compound  space group  case  theory  remark  result
amorphous InGaZnO4 cooled from the melt at 270 K/ps  -  O atom (bonded to 2 In and 2 Zn; 2.96 Å from the defect) at interstitial H (charge +1; as a hydroxyl; nearest metals Zn at 2.4 Å, Zn at 2.5 Å, Zn at 2.6 Å, Ga at 2.6 Å and In at 2.6 Å)  r2SCAN  such values missed their lab check; a learned potential made the glass  C_Q(¹⁷O) -2.12 MHz; electric field gradient asymmetry parameter 0.28
quartz (silica)  P3221  complex of B incorporated on the Si sublattice and Cu in an interstitial position, lowest formation energy configuration for each q  DD-r²SCAN  the supercell may bias an open shell's anisotropy; not checked against measurements  slope of defect formation energy vs. (001) biaxial tensile strain, charge state +1, Fermi level at VBM 16 meV/%; dE_f/dε for uniaxial stress ∥ [100] (ε > 0 in tension, q = +1, E_F = E_VBM, min. over orientations) -17 meV/%; upper limit over orientations of the formation energy vs. tensile strain slope, uniaxial stress along [100], charge +1, Fermi energy at the valence band edge 28 meV/%